| compound | symmetry | method | bulk modulus B [GPa] | observed |
|---|---|---|---|---|
| ordered In₀.₅Al₀.₅Sb | Pmc2₁ | r2SCAN+rVV10 | 51 | - |
| HfV₁₅B₁₆ | Pmm2 | DFT-r2SCAN | 278 | - |
| MgMoO₄ | P-1 | DFT-r2SCAN | 15 | - |
| ordered MgTe₀.₂Se₀.₆S₀.₂ | R3m | r2SCAN+rVV10 | 66 | - |
| NiSiTe | P2₁3 | r2SCAN+rVV10 | 111 | - |
| ZrGe2 | Cmmm | DFT-r2SCAN | 116 | - |
| TiV₂W₄Tl | I4/mmm | DFT-r2SCAN | 159 | - |
| 10H-SiC | P3m1 | r2SCAN+rVV10 | 230 | SiC (β, F-43m): bulk modulus 220 GPa |
| CsB₄O₆ | R-3 | DFT-r2SCAN | 44 | - |
| RbTaNb12O33 | Pmmm | DFT-r2SCAN | 71 | - |
| InHf₃S₆ | P-31m | DFT-r2SCAN | 31 | - |
| Sr₅Ga₆O₁₄ | P2₁/c | DFT-r2SCAN | 97 | - |